Computed values

r2SCAN gives the V_W–Cl complex in tetragonal Si₂W (space group I4/mmm, No. 139) (Cl adjacent to 5 Si) a vibrational energy ħω of Cl in the fixed host (lowest of three modes) of 29 meV, a vibrational energy ħω of Cl in the fixed host (middle of three modes) of 29 meV and a vibrational energy ħω of Cl in the fixed host (highest of three modes) of 50 meV.

r2SCAN-D4//ωB97X-D3(BJ) predicts that the VCl₃ + rearranged NiPr₂⁺ + 2e⁻ channel in the electron ionization of gas-phase VCl₃(NiPr₂) (remark: not checked against measurements) has a thermochemical threshold energy at 0 K of 7.73 eV.

HSE06 predicts that Si replacing Hf next to a native O interstitial in ferroelectric orthorhombic HfO₂ (charge -1, spin 1/2, about C1 symmetry, nucleus: Hf with 7 O at 2.03 to 2.21 Å, 3.42 Å from the atom with the most spin) (remark: this charge is never the stable one; the electron may be partly the host's own; the isotropic part lacks core polarization) has a principal ¹⁷⁷Hf hyperfine value (smallest in size) of -6.42 MHz, a principal ¹⁷⁷Hf hyperfine value (middle in size) of -9.94 MHz and a principal ¹⁷⁷Hf hyperfine value (largest in size) of -10.7 MHz.

transition-state theory on RPBE with PBEsol's prefactor gives an isolated Sn adatom at the A-type step (square microfacet) of Ru(0001) (remark: the same calculation in r2SCAN+rVV10 missed its lab check on barriers) a rate per path of hopping along the step's foot (25 °C) of 93000 s⁻¹, a rate per path of hopping along the step's foot (100 °C) of 3e+06 s⁻¹, a rate per path of hopping along the step's foot (250 °C) of 1.5e+08 s⁻¹ and a rate per path of hopping along the step's foot (400 °C) of 1.4e+09 s⁻¹.

LDA on r2SCAN+rVV10 geometries predicts that a free-standing (-111) film of 6 cation layers cut from monoclinic (P21/c) Hf0.5Zr0.5O2 (Hf and Zr in alternate planes, bare, doped with 2 Nd for Hf and 1 O vacancy per 44 Å² cell, dopants in the middle layers) (remark: not checked against measurements) has a solution energy (taking up hexagonal Nd2O3 and giving off monoclinic HfO2) of 0.739 eV per Nd and a magnitude of the change on doping in the vacuum-level step of 0.33 eV.

HISS predicts that a regular Si-Si bond near the interface of SiO2 on Si(001) (model 2) (1.9 Å into the Si from interface 1, total charge 0, reaction: Si-Si + NH3 → Si-NH2 + H-Si) (remark: one path at one site in one model; an end point may not be fully relaxed; the path dips below its start; not checked against measurements) has a reaction energy (final less initial state) of -0.23 eV.

rev-vdW-DF2 predicts that the reaction Al(CH3)2(Cp)* → Al(CH3)(Cp)* + CH3* on Al/Cu-terminated η2-CuAl(001) (axes b < c < a) (remark: this method puts whole depositions too far uphill) has a reaction energy (each species adsorbed separately) of -0.09 eV.

transition-state theory on RPBE//r2SCAN+rVV10 gives the etch step (*O)SiF3 + HF(g) + HF(g) → *OH + HF(g) + SiF4(g) (HF breaking the last Si-O back bond, with a second HF as the proton's relay; once the site has reacted with 2 HF; the site also has a dative bond to *NH2) on Si₂N₂O (amorphous, surface groups per nm²: 1.7 NH₂, 3.4 OH, 3.4 NH) (reactive Si, pre-reaction bond lengths F 1.64, F 1.64, F 1.67, N 1.75, O 1.77 Å, 1.77 Å bond broken, 1.18 nm² supercell) (remark: r2SCAN+rVV10 missed its lab check on barriers; a higher saddle may lie on the way; a proton is already shared or passed in the adsorbed state; its edge-sharing tetrahedra may be unusually reactive; one patch of a glass that a learned potential made; one site of one small amorphous model; other bonds change too; the reference surface relaxed to a lower form; the relay never takes the proton; the surface is metastable, as it has a lower form) a log10 of the rate constant of crossing the barrier in s⁻¹ (from the adsorbed state, 25 °C) of -19.8, a log10 of the rate constant of crossing the barrier in s⁻¹ (from the adsorbed state, 250 °C) of -5.7 and a log10 of the rate constant of crossing the barrier in s⁻¹ (from the adsorbed state, 600 °C) of 2.0.

r2SCAN+rVV10 gives a C atom (in C12H21O5Ti; bonded to 3 H and O; one of 2 alike) of the adsorbed product of the step O-Ti(C5Me5)(OMe)2* + O3 → O-Ti(OMe)2(C5Me5O3)* (earlier: Ti(C5Me5)(OMe)3 binds at O-H and loses OMe as MeOH) on α-cristobalite SiO₂(101) surface with 4.9 single silanol groups per nm² (surface coverage 0.61 nm⁻²) (remark: the product may have lower forms) a bond length C-H of 1.09 Å, a bond length C-O of 1.41 Å and a height above the adsorbate-free surface's top heavy atom of 2.3 Å.

LAK on r2SCAN geometries predicts that a Zn atom (bonded to 4 O; 2.53 Å from the defect) at an O vacancy (charge +2; the missing O was bonded to 1 In, 1 Ga and 1 Zn; nearest metals Zn at 1.9 Å, In at 2.2 Å, Zn at 2.5 Å, Ga at 3.1 Å and Zn at 3.4 Å) in a-InGaZnO₄ model prepared by cooling at 270 K/ps (remark: such values missed their lab check; a learned potential made the glass; includes a lasting rearrangement of the glass) has a quadrupole coupling C_Q of ⁶⁷Zn of 29.4 MHz.

DD-PBE0 on HSE06 geometries gives Ge on Si's site next to Hf on Si's site in beta-Si3N4 (space group P63/m) (charge -1, spin 1/2, about C1 symmetry, nucleus: Si with 4 N at 1.65 to 1.74 Å, 3.09 Å from the atom with the most spin) (remark: this charge is never the stable one; the isotropic part lacks core polarization) an isotropic ²⁹Si hyperfine coupling a of -56.3 MHz and an axial ²⁹Si hyperfine coupling b (A∥ = a + 2b) of -2.96 MHz.

r2SCAN on r2SCAN+rVV10 geometries gives an O atom (bonded to Ru, and to Ga and In of the surface) of intact adsorbed RuO4 on bare In0.5Ga0.5As(110) (coverage 0.69 per nm²) (remark: the alloy is an ordered stand-in; a bond of the surface opens; less sure, as electrons probably drifted into a level that the hole pulls down) a Bader charge of O (with the core hole, counting its charge) of -0.72 e and an adsorbate's gain of Bader electrons with the core hole (which overstates the charge transfer) of 0.56.